Computed values

## a-HfO2 covered by crystalline Cr3Mo, with 2 interfacial O atoms per nm²
r²SCAN results
remark: a learned potential made the glass; this method failed its lab check
effective work function: 4.143 eV

## a-HfO2 covered by Ti3Hf
r²SCAN results
remark: a learned potential made the glass; this method failed a lab check: effective work function on HfO₂
effective work function: 3.487 eV

## a-HfSiO4 covered by Ta
r²SCAN results
remark: a learned potential made the glass; this method failed a lab check: effective work function on HfO₂
effective work function: 4.102 eV

## Os3Ni on amorphous HfO2
r²SCAN results
remark: a learned potential made the glass; this method failed a lab check: effective work function on HfO₂
effective work function: 4.350 eV

## a-HfO2 covered by crystalline Ti3MoC4
r²SCAN results
remark: a learned potential made the glass; this method failed its lab check
effective work function: 4.475 eV

## a-ZrO2 covered by largely disordered Sr3Rh
r²SCAN results
remark: a learned potential made the glass; this method failed its lab check
effective work function: 3.404 eV

## a-Al2O3 covered by crystalline NbV, with 4.5 interfacial O atoms per nm²
r²SCAN results
remark: a learned potential made the glass; this method failed its lab check
effective work function: 4.231 eV

## a-ZrO2 covered by crystalline NbPd, with 2 interfacial O atoms per nm²
r²SCAN results
remark: a learned potential made the glass; this method failed its lab check
effective work function: 3.994 eV